DFT results

Compound & Case & Theory & Remark & Result \\
\hline
amorphous SiO_x network with stoichiometry x = 1.75 (represented by Si$_{40}$O$_{70}$) & reaction Si-Si + H2O → Si-OH + H-Si of one molecule with one Si-Si bond, at one 2.29 Å bond picked for a low transition state and as typical, with the attacked Si bonded to 3 O and 1 Si, and the leaving Si to 3 O and 1 Si at angles of 100°, 109° and 120° to the bond & r2SCAN+rVV10 & this method missed its lab check on reaction energies; the glass is a bond-switching model & reaction energy (from the free gas and the empty glass, negative if favourable) 0.12 eV \\
model SiOCH: methylated a-SiO$_2$, 2.8 Si-CH$_3$ nm⁻², 1.4 OH nm⁻² & reaction O-H* + Ru(C6H6)(chd) → O-Ru(C6H6)(chd·H)* (Ru(C6H6)(chd) = (benzene)(1,3-cyclohexadiene)ruthenium) at a full inhibitor layer of (dimethylamino)trimethylsilane (bound by SiMe3(NMe2) + H* → SiC3H9* + C2H7N; 0.7 per nm²), surface cell area 1.45 nm², p = 10 Pa & transition-state theory on HSE06-D3(BJ)//r2SCAN+rVV10 & not checked against measurements; one patch of a glass that a learned potential made; the product can fall back, so it assumes a further step that takes 1 s; the slab may have a lower form; with estimated vibrations & log10 of the net rate per site in s⁻¹, ignoring competing reactions (150 °C) -16.9; log10 of the net rate per site in s⁻¹, ignoring competing reactions (250 °C) -16.4; log10 of the net rate per site in s⁻¹, ignoring competing reactions (350 °C) -16.3 \\
the reaction CH3N(CH3)CH2CN(CH3)CH3* → CH3N(CH2)CH2CN(CH3)CH3* + H* on Co(0001) & - & harmonic transition-state theory on rev-vdW-DF2 & this method missed its lab check on barriers & log10 of the forward rate constant in s⁻¹ (200 °C) 6.4; log10 of the forward rate constant in s⁻¹ (300 °C) 7.5; log10 of the forward rate constant in s⁻¹ (400 °C) 8.3; log10 of the backward rate constant in s⁻¹ (300 °C, per site at unit coverages) 5.4 \\
reaction H$_2$O + Ge(OH)$_3$(SnH$_3$) → Ge(OH)$_4$ + SnH$_4$ in aqueous solution & in pure water, 1 M undissociated molecules, continuum solvation only & LC-ωPBE-D3(BJ)/SMD//B3LYP-D4 & checked against only a few measurements & Gibbs energy of reaction at 25 °C 2.1 kJ/mol \\
fluorinated silicate glass (SiOF) containing 7 at.% F (Si$_{36}$F$_8$O$_{68}$ cell) & reaction Si-O + NH3 → Si-NH2 + H-O of one molecule with one Si-O bond, lowest value found among bonds of this type & rev-vdW-DF2 on r2SCAN+rVV10 geometries & barely checked against measurements; the glass is a bond-switching model; probably about 0.2 eV too low, to judge by coupled cluster on molecules & transition-state energy (relative to the free gas and the empty glass) 0.28 eV \\
low-density a-InGaZnO$_4$ (ρ = 5.53 g/cm³) & Ga atom (bonded to 4 O at 1.82 to 1.87 Å) (the higher in coupling of 2 such), pristine structure from quench run 2 & LAK on r2SCAN geometries & such values missed their lab check; a learned potential made the glass & quadrupole coupling C_Q of ⁷¹Ga -12.2 MHz \\
amorphous TiO$_2$ surface with an OH density of 4.1 nm⁻² & HfCl4 adsorbed on a full inhibitor layer of acetylacetone (enol) (bound by Hacac + OH* → C5H7O2* + H2O; 2.0 per nm²), less one molecule per cell,, surface cell area 1.46 nm², p = 10 Pa & transition-state theory on r2SCAN+rVV10 & not checked against measurements; a better pose may have been missed; one patch of a glass that a learned potential made; with estimated vibrations & log10 of the equilibrium fractional coverage by the intact molecule, ignoring reactions (250 °C) 0.0 \\
OH-passivated 4H-SiC(0001) (one Si–OH bond per topmost Si) & HfCl4 adsorbed, 0.98 nm² of surface per supercell & transition-state theory on r2SCAN+rVV10 & not checked against measurements; on the hexagonally stacked one of this polytype's two terraces & Arrhenius activation energy of molecular desorption (250 °C) 1.08 eV; log10 of the prefactor of molecular desorption in s⁻¹ (250 °C) 18.1; log10 of the rate constant of molecular desorption in s⁻¹ (150 °C) 5.2; log10 of the rate constant of molecular desorption in s⁻¹ (250 °C) 7.7; log10 of the rate constant of molecular desorption in s⁻¹ (350 °C) 9.3; log10 of the rate constant of molecular desorption in s⁻¹ (450 °C) 10.5 \\